First-principles data

Task: estimate the DFT-LDA result for a S<sub>O</sub> center (next to 4 Ga) in copper gallium oxide CuGa<sub>5</sub>O<sub>8</sub> (F-43m, #216) (sublattice concentration 1/16).
Answer: average DOS within approximately ±0.4 eV of the Fermi level 0.297 states/eV per atom, net magnetic moment of the simulation cell (spin only) 0.000 Bohr magnetons and highest spin moment of any atom 0.000 Bohr magnetons

Q: What does r²SCAN give for a V<sub>Pt</sub><sup>0</sup> center (site 1 of 5) in intermetallic Mg<sub>4</sub>Pt<sub>5</sub>Sn<sub>6</sub> (Cm, #8) (45-atom host supercell)?
A: The average DOS within approximately ±0.4 eV of the Fermi level is 0.370 states/eV per atom.

Task: estimate the DFT-LDA result for V9ZnSi17 (C2).
Answer: average DOS within approximately ±0.4 eV of the Fermi level 0.460 states/eV per atom

Task: estimate the HSE result for an Al<sub>Sn</sub> center in intermetallic IrSn (P-3m1, #164) (sublattice concentration 1/18).
Answer: average DOS within approximately ±0.4 eV of the Fermi level 0.294 states/eV per atom

Q: What does r²SCAN+SOC give for intermetallic Ir<sub>2</sub>Al<sub>3</sub> (P-3m1, #164)?
A: The average DOS within approximately ±0.4 eV of the Fermi level is 0.459 states/eV per atom.

Task: estimate the r²SCAN result for Ta4PdIr11 (Amm2) (close pair).
Answer: average DOS within approximately ±0.4 eV of the Fermi level 0.369 states/eV per atom

Q: What does GGA-PBEsol give for a Bi<sub>Mn</sub> center in B2 PdMn (Pm-3m, #221) (sublattice concentration 1/16)?
A: The average DOS within approximately ±0.4 eV of the Fermi level is 0.617 states/eV per atom, the spin polarization near E<sub>F</sub> is 0.09 %, the net magnetic moment of the simulation cell (spin only) is 3.578 Bohr magnetons and the highest spin moment of any atom is 3.908 Bohr magnetons.

Q: What does HSE12 give for a Ge<sub>Ir</sub><sup>0</sup> center (site 3 of 3) in Ir<sub>4</sub>Sr<sub>2</sub>GeSb<sub>3</sub> (P-4m2, #115) (30-atom host supercell)?
A: The average DOS within approximately ±0.4 eV of the Fermi level is 0.325 states/eV per atom.

Task: estimate the GGA-PBEsol result for a Ta<sub>Zr</sub> center in zirconium tungsten oxide ZrWO<sub>4</sub> (I4<sub>1</sub>/amd, #141) (sublattice concentration 1/4).
Answer: average DOS within approximately ±0.4 eV of the Fermi level 0.786 states/eV per atom

Q: What does HSE give for a Nb<sub>Ir</sub><sup>0</sup> center in intermetallic Nb<sub>2</sub>IrRh (P4/mmm, #123) (32-atom host supercell)?
A: The average DOS within approximately ±0.4 eV of the Fermi level is 0.572 states/eV per atom.

Q: What does rSCAN give for Cd substituting for In (site 1 of 5) in Au4In5Sn3 (R3m) (20% Cd)?
A: The average DOS within approximately ±0.4 eV of the Fermi level is 0.321 states/eV per atom.

Q: What does SG4 give for the calcium lanthanum gallium nitride Ca<sub>2</sub>LaGaN (Cmmm, #65)?
A: The average DOS within approximately ±0.4 eV of the Fermi level is 0.801 states/eV per atom.

Task: estimate the HSE result for C substituting for N in Al2NP (P-4m2) (1 in 8).
Answer: average DOS within approximately ±0.4 eV of the Fermi level 0.163 states/eV per atom

Task: estimate the r²SCAN+D3(BJ)-ATM+SOC result for a neutral In interstitial in Hf6PtIn2 (P-62m) (27-atom cell).
Answer: average DOS within approximately ±0.4 eV of the Fermi level 0.760 states/eV per atom

Task: estimate the r²SCAN result for Bi substituting for Si (site 1 of 3) in VNi2Si3 (P-4m2) (16.7% Bi).
Answer: average DOS within approximately ±0.4 eV of the Fermi level 0.519 states/eV per atom, spin polarization near E<sub>F</sub> 39.18 %, net magnetic moment of the simulation cell (spin only) 3.097 Bohr magnetons and highest spin moment of any atom 1.510 Bohr magnetons

Q: What does r²SCAN give for Pt substituting for Cu (site 3 of 3) in Y2Cu4SnGe3 (C222) (1 in 12)?
A: The average DOS within approximately ±0.4 eV of the Fermi level is 0.309 states/eV per atom.